HSE06 predicts that the (100) surface of BaSrCuO3 [Pmmn] (7.4 Å film) has a calculated band gap of 0.00 eV.
LDA predicts that a sheet of tetragonal FeTe [P4/nmm] (3 layers) has a density of states N(E) averaged over approximately E_F ± 0.2 eV of 0.801 states/eV per atom, a degree of spin polarisation around E_F of 8.33 % and a highest spin magnetic moment among all atomic sites of 2.080 μB.
PBE gives Ge substituting for Si (next to 2 Mo, 5 Si and 3 W) in W2MoSi6 [Immm] (5.56% Ge) a density of states N(E) averaged over approximately E_F ± 0.4 eV of 0.143 states/eV per atom.
PBEsol gives Cl replacing S (site 2 of 3) in ordered ZnS0.6Se0.4 [#8] (substitution level 1/9) (remark: doubtful) a substitutional energy of 1.51 eV.
PBE0@PBE predicts that the (11-20) surface of GaAlB2N4 [P3m1] (4.3 Å film) has a calculated band gap of 3.58 eV.
LDA predicts that Ge substituting for Si (next to 4 Si) in SiSn [P3m1] (1 in 12) (remark: doubtful: it includes the strain energy of another functional's geometry) has a substitutional energy of -0.12 eV.
LDA gives ZrSi2 [#70] a density of states N(E) averaged over approximately E_F ± 0.2 eV of 0.340 states/eV per atom.
PBEsol gives ordered Si0.5Ge0.5C [#115] an average high-frequency dielectric constant of 7.577 and a long-wavelength refractive index n_∞ averaged over polarisation directions of 2.753.